Computed values

The (10-10) surface of Sc2Zn3Al (P63/mmc) (9.1 Å film) was studied in MS-B86bl, where its E$_{vac}$ − E$_F$ equals 3.31 eV. Within PBEsol, a (100) film of BiLa$_2$N (≈7 Å thick, La → In substitution at the outermost La sites) is found to have an E$_{vac}$ − E$_F$ of 3.62 eV. Within r2SCAN+SOC, the (110) facet of Pd$_4$Pt$_5$Rh (P4/mmm, no. 123) (5.8 Å thick film) is found to have an E$_{vac}$ − E$_F$ of 5.31 eV. A sheet of HfSe$_8$SnTa$_2$ (P2/m, no. 10) (layer count 2) was studied in r2SCAN+rVV10, where its E$_{vac}$ − E$_F$ equals 5.31 eV. The (100) facet of Ir$_2$RhTe$_6$ (C2/m, no. 12) (10.0 Å thick film) was studied in LDA, where its E$_{vac}$ − E$_F$ equals 4.88 eV. Within LDA, the (001) facet of AgInSn$_3$ (C2/m, no. 12) (17.4 Å thick film) is found to have an E$_{vac}$ − E$_F$ of 4.33 eV. Within BEEF-vdW, a sheet of Hf$_2$Se$_{10}$V$_2$Zr (C2/m, no. 12) (1-layer) is found to have an E$_{vac}$ − E$_F$ of 5.80 eV. Within HSE06, the (110) facet of NbRhZr$_2$ (P4/mmm, no. 123) (9.3 Å thick film) is found to have an E$_{vac}$ − E$_F$ of 4.08 eV. Within HSE12, the (100) facet of TiSi2-type Al$_2$Ru (10.6 Å thick film) is found to have an E$_{vac}$ − E$_F$ of 4.61 eV. Within HSE06, the (100) facet of InIr$_2$Nb$_2$ (P4/mbm, no. 127) (11.5 Å thick film) is found to have an E$_{vac}$ − E$_F$ of 4.16 eV. The (110) facet of Br$_4$F$_2$Rb$_2$Ta (C2/m, no. 12) (11.9 Å thick film) was studied in PBEsol, where its E$_{vac}$ − E$_F$ equals 3.52 eV. A neutral vacancy on the Rh sublattice in a sheet of Nb$_2$RhS$_6$ (45-atom simulation cell) was studied in r2SCAN, where its E$_{vac}$ − E$_F$ equals 6.18 eV.